First-principles data

monoclinic GaAl5As2P4 (Pm) | GGA-PBEsol (remark: doubtful: it includes the strain energy of another functional's geometry) | mixing energy relative to GaAl5As6 and GaAl5P6 in the Pmm2 structure 5.208 meV/atom